Calculated properties

* tetragonal Al2ZnGeN4 (I-42m): r²SCAN's bands fitted to HSE06's (with spin-orbit coupling) band-gap energy of the bands employed, from HSE06 with spin-orbit coupling (SOC) 4.24 eV
* tetragonal Al2BiSe4 (P4/nnc): r²SCAN's bands fitted to HSE06's (with spin-orbit coupling) band-gap energy of the bands employed, from HSE06 with spin-orbit coupling (SOC) 2.13 eV
* tetragonal GaCu2BS4 (I-4), temperature: 600, bands: hse06, carriers: holes, doping: 19: r²SCAN's bands fitted to HSE06's (with spin-orbit coupling) band-gap energy of the bands employed, from HSE06 with spin-orbit coupling (SOC) 3.05 eV
* hexagonal In2CaP2 (P63/mmc): r²SCAN's bands fitted to HSE06's (with spin-orbit coupling) band-gap energy of the bands employed, from HSE06 with spin-orbit coupling (SOC) 1.12 eV
* tetragonal GaMg2AgS4 (I-42m): r²SCAN's bands fitted to HSE06's (with spin-orbit coupling) band-gap energy of the bands employed, from HSE06 with spin-orbit coupling (SOC) 3.26 eV
* orthorhombic TiSc2O5 (Cmc21): r²SCAN's bands fitted to HSE06's (with spin-orbit coupling) band-gap energy of the bands employed, from HSE06 with spin-orbit coupling (SOC) 4.95 eV
* monoclinic K2Sb4S7 (C2/c): r²SCAN's bands fitted to HSE06's (with spin-orbit coupling) band-gap energy of the bands employed, from HSE06 with spin-orbit coupling (SOC) 2.06 eV
* CuAu-I ordered In0.5Ga0.5As (P-4m2): r²SCAN's bands fitted to HSE06's (with spin-orbit coupling) band-gap energy of the bands employed, from HSE06 with spin-orbit coupling (SOC) 0.59 eV
* rhombohedral Pb3CaTe4 (R-3m), temperature: 600, bands: hse06, carriers: holes, doping: 19: r²SCAN's bands fitted to HSE06's (with spin-orbit coupling) band-gap energy of the bands employed, from HSE06 with spin-orbit coupling (SOC) 0.51 eV
* shirokshinite (Mg2NaKSi4O10F2): r²SCAN's bands fitted to HSE06's (with spin-orbit coupling) band-gap energy of the bands employed, from HSE06 with spin-orbit coupling (SOC) 7.28 eV
* chalcopyrite lithium indium telluride: r²SCAN's bands fitted to HSE06's (with spin-orbit coupling) band-gap energy of the bands employed, from HSE06 with spin-orbit coupling (SOC) 2.04 eV
* MgSnP2 (I-42d): r²SCAN's bands fitted to HSE06's (with spin-orbit coupling) band-gap energy of the bands employed, from HSE06 with spin-orbit coupling (SOC) 2.12 eV